Task: estimate the ωB97M-V//ωB97X-D3(BJ) result for gaseous AsH2(hmds) (name: (bis(trimethylsilyl)amino)arsine).
Answer: contribution of arsenic 4p atomic orbitals to the molecular orbital holding the excess electron in the dissociated anion 66 %, contribution of nitrogen 2p atomic orbitals to the molecular orbital holding the excess electron in the dissociated anion 23 % and √⟨r²⟩ for the orbital holding the added electron in the fragmented anion 2.2 Å